Simulation summary

Compound  Symmetry  System  Method  Remark  Result
GaAlAsSb  R3m  (11-20) surface, 6.3 Å film  HSE06 hybrid DFT  -  ionization energy 5.38 eV
B3C2Gd2  Cmmm  -  MACE-MPA-0 (machine-learned potential)  -  volume 12.6 Å³/atom
As6LaY5  C2/m  neutral native As interstitial (As_i), 36-atom cell  r²SCAN+SOC  -  density of states within about 0.4 eV of the Fermi level 0.136 states/eV per atom
PoZr(10-10) slab  P6_3/mmc  16.3 Å film  r²SCAN+SOC  -  calculated band gap 0.00 eV
CdPbSe4Zn2  I-4  -  HISS  -  calculated band gap 1.82 eV
C8NbTi4VW2  C2/m  -  r2SCAN meta-GGA  -  formation energy -0.70 eV/atom
CoMn2Ta2V  Cmcm  -  SevenNet-0 (machine-learned potential)  -  volume 13.5 Å³/atom
K2CdPbO4  P2/m  neutral K vacancy (site 1 of 2), 32-atom cell  B3LYP  -  calculated widest gap near the Fermi level 1.281 eV; calculated gap between filled and empty levels 0.795 eV; net spin moment of the cell 1 μB; largest spin moment on one atom 0.199 μB
Fe2Pt9Sc  P4/mmm  -  r2SCAN meta-GGA  not the ground state  lattice constant a 3.923 Å; lattice constant c 11.75 Å
CGeSi3(11-20) slab  R-3m  5.4 Å film  r2SCAN meta-GGA  -  surface energy 1.10 J/m2
Mo3O8Zn2  P6_3mc  -  DFT-LDA  doubtful: it includes the strain energy of another functional's geometry  formation energy -2.12 eV/atom
B3CsH8  Cmcm  neutral vacant H site (VH) (site 2 of 3), 72-atom cell, from the pure elements  HSE06 hybrid DFT  -  formation energy 1.39 eV
AuCoS2  P2/c  Pb substituting for Au (PbAu), 1 in 8  r²SCAN+SOC  doubtful: it includes the strain energy of another functional's geometry  substitution energy 0.33 eV
Al3CoCu2(11-20) slab  P3m1  6.8 Å film  r²SCAN+rVV10  -  net magnetic moment 0.24 μB/atom
As2Ba3BiNa3  -  film, in (10-10) orientation,, about 7 Å thick (on the ordered crystal's own axes)  HSE06 hybrid DFT  -  ionization energy 2.38 eV
C5Hf2Ta2W  R-3m  Mo substituting for W (MoW), 1 in 4  r²SCAN-L  doubtful: it includes the strain energy of another functional's geometry  substitution energy -0.32 eV
Au2Ga2HfLa(11-20) slab  P-6m2  8.9 Å film  HSE12s  -  calculated band gap 0.00 eV
Ni2Zr3Ge4  C2/m  -  r2SCAN meta-GGA  -  volume 16.4 Å³/atom
Cd2Hg2S3Se3Zn2  Cm  -  DFT (PBEsol)  -  onset of strong absorption (10 per μm) 2.093 eV; reflectance at 589 nm 27.29 %; refractive index at 589 nm 3.106; extinction coefficient at 589 nm 0.477; refractive index at 193 nm 1.946; extinction coefficient at 193 nm 1.651
Ge4Ni3Pd  Cc  -  r²SCAN+rVV10  -  density of states within about 0.4 eV of the Fermi level 0.306 states/eV per atom
F6Li2Ti  P-31m  O substituting for F (OF), 5.56% O  DFT (PBEsol)  -  lattice constant a 4.900 Å; lattice constant c 4.432 Å; mean distance from the doped site to its 3 nearest neighbours 2.001 Å; change in volume per atom 0.608 %
Cl3V  P-31m  neutral vacant vanadium site (Va_V), 24-atom cell  r²SCAN+D3(BJ)  -  net spin moment of the cell 7 μB; largest spin moment on one atom 1.778 μB
TiNi2Al  Fm-3m  (110) surface, 8.2 Å film  r2SCAN meta-GGA  -  work function 4.28 eV
VRh2Ga  P4/mmm  neutral Ga-on-Rh antisite, 32-atom cell, from the pure elements  HSE06 hybrid DFT  doubtful: it includes the strain energy of another functional's geometry  formation energy 0.87 eV